Crystal; Symmetry; Case; Method; Remark; E_f [eV]
rhombohedral Sc6NbO12; R-3; neutral O vacancy (V_{O}) (3-fold site), 38-site supercell, all Δμ = 0 relative to the elemental phases; r2SCAN; -; -1.1
monoclinic Pb4SnS4Se; C2/m; neutral Sn on the Pb site (Sn_{Pb}) (next to 6 S), 30-site supercell, all Δμ = 0 relative to the elemental phases; r2SCAN; -; 0.5
InGaAlP3; P21; neutral Ga vacancy, 24-atom cell, from the pure elements; HSE06; doubtful: it includes the strain energy of another functional's geometry; 5.4
monoclinic Cd3Zn5S2Te6; Cm; neutral Cd vacancy (V_{Cd}) (next to 4 Te), 32-site supercell, all Δμ = 0 relative to the elemental phases; MACE-MPA-0 (machine-learned potential); -; 1.8
cubic BaSr2O; Fd-3m; neutral Sr vacancy (V_{Sr}), 32-site supercell, all Δμ = 0 relative to the elemental phases; r2SCAN+rVV10; doubtful; 0.2
trigonal BeCdSSe; P3m1; neutral Be on the Cd site (Be_{Cd}), 36-site supercell, all Δμ = 0 relative to the elemental phases; PBEsol; -; -0.9
tetragonal Ca3LaSn12; P4/mmm; neutral N interstitial (N_{i}), 32-site supercell, all Δμ = 0 relative to the elemental phases; r2SCAN; -; 0.9
orthorhombic KSrNb2O6F; Immm; neutral Nb vacancy (V_{Nb}), 44-site supercell, all Δμ = 0 relative to the elemental phases; r2SCAN+rVV10; -; 13.7
orthorhombic Y5Ir2Pb; Fmmm; neutral Ir vacancy (V_{Ir}) (site 2 of 2), 32-site supercell, all Δμ = 0 relative to the elemental phases; HSE06; doubtful: it includes the strain energy of another functional's geometry; 2.4
hexagonal ScPt2Zn3; P6/mmm; neutral Zn on the Pt site (Zn_{Pt}), 36-site supercell, all Δμ = 0 relative to the elemental phases; r2SCAN; -; 0.9
cubic CuAl7; Fm-3m; neutral Al vacancy (V_{Al}) (next to 10 Al and 2 Cu), 64-atom cell, Al-rich growth conditions; r2SCAN; -; 0.9
Sr6RhGa2; P31m; neutral Sr vacancy (12-fold site), 27-atom cell, from the pure elements; BEEF-vdW; doubtful: it includes the strain energy of another functional's geometry; 1.1
cubic Ag9In4; P-43m; neutral Ag vacancy (V_{Ag}) (site 5 of 6), 52-atom cell, Ag-rich growth conditions; HSE06; doubtful: it includes the strain energy of another functional's geometry; 0.5
orthorhombic In4GaAl3Sb8; Fmm2; neutral Al on the In site (Al_{In}), 32-site supercell, all Δμ = 0 relative to the elemental phases; PBEsol; doubtful: it relaxed to a cell whose proportions differ from the given one's by over 8%; -0.1
CoPdAu2In; P3m1; neutral In vacancy, 30-atom cell, from the pure elements; vdW-DF-C09; doubtful: it includes the strain energy of another functional's geometry; 2.7
tetragonal SrAuZn2Ga; I4mm; neutral Au on the Zn site (Au_{Zn}), 25-site supercell, all Δμ = 0 relative to the elemental phases; SevenNet-l3i5 (machine-learned potential); -; -0.3
orthorhombic AlNbO4 (aluminum niobate); P21212; neutral O vacancy (V_{O}) (next to 1 Al and 2 Nb), 24-site supercell, all Δμ = 0 relative to the elemental phases; rev-vdW-DF2; doubtful: it includes the strain energy of another functional's geometry; 6.5
Sn2WMo2S10; P1; neutral W-on-Mo antisite, 30-atom cell, from the pure elements; rVV10; -; 0.2
monoclinic SnGeTe2; Cm; neutral Sn on the Ge site (Sn_{Ge}) (site 3 of 4), 48-site supercell, all Δμ = 0 relative to the elemental phases; PBEsol; -; -0.3
triclinic Ga3Al4As2Sb5; P1; neutral Al vacancy (V_{Al}) (site 2 of 4), 28-site supercell, all Δμ = 0 relative to the elemental phases; r2SCAN; -; 2.7
B2 WMo; Pm-3m; neutral W vacancy, 32-atom cell, W-rich; MACE-MPA-0 (machine-learned potential); -; 3.0
monoclinic CsC2O2; C2/m; neutral O vacancy (V_{O}), 40-site supercell, all Δμ = 0 relative to the elemental phases; MACE-MPA-0 (machine-learned potential); doubtful: it relaxed to a cell whose proportions differ from the given one's by over 8%; 4.2
triclinic TeBr4 (tellurium tetrabromide); P-1; neutral Li interstitial (Li_{i}), 30-atom cell, Br-rich growth conditions; rVV10; -; -2.1
Li4NpO5; I4/m; neutral O vacancy (next to 4 Li and 2 Np), 30-atom cell, from the pure elements; MACE-MPA-0 (machine-learned potential); -; 5.3